Simulation summary

Hf$_{2}$TiTe$_{6}$ (space group No. 148), neutral Te-on-Ti antisite, 36-atom supercell, referenced to the pure elements
functional: r2SCAN+D3(BJ)
ΔE$_{f}$: 3.19 eV

In$_{3}$Ga$_{2}$Al$_{2}$As$_{7}$ (space group No. 119)
functional: vdW-DF2
theoretical HOMO-LUMO energy gap ΔE$_{HL}$: 0.090 eV

RuIrCu, (101) film, about 10 Å thick, with Rh for the outermost Cu
functional: vdW-DF-C09
theoretical E$_{g}$: 0.00 eV

Ag$_{6}$Cu (space group No. 166), (11$\bar{2}$0) surface, film thickness 4.3 Å
functional: GGA-PBEsol
work function φ: 4.49 eV